r2SCAN+rVV10 predicts that the reaction MoOF3* + H2 → MoHOF2* + HF on amorphous TiO2 with 4.1 OH nm⁻² after the reaction O-H* + MoOF4 → O-MoOF3* + HF (1.46 nm² periodic slab model) (remark: one patch of a glass that a learned potential made) has a d_TS(H–F) of the bond formed in the reaction of 1.16 Å, a d_TS(Mo–H) of the bond formed in the reaction of 1.90 Å, a H-H distance at the transition state, for a bond that the reaction breaks of 1.01 Å, a d_TS(Ti–F) of the bond cleaved in the reaction of 2.18 Å, a d_TS(Mo–F) of the bond cleaved in the reaction of 2.47 Å and a TS imaginary frequency (lower bound) of 24 cm-1.